Calculated properties

With r2SCAN, we obtain for migration of the Ag interstitial in zincblende boron nitride (path: the lowest for long-range travel, charge +1) (remark: not checked against measurements) a lowest eigenvalue of the saddle-point elastic dipole tensor relative to the orientation-averaged ground state (positive for lattice expansion) of -25.5 eV, an intermediate principal component of the activation elastic dipole, saddle point minus orientation-averaged ground state (positive if it expands the crystal) of 5.5 eV and a maximum eigenvalue of the elastic dipole difference P_saddle − ⟨P_gs⟩, with ⟨ ⟩ the average over orientations (positive = expansive) of 36.7 eV.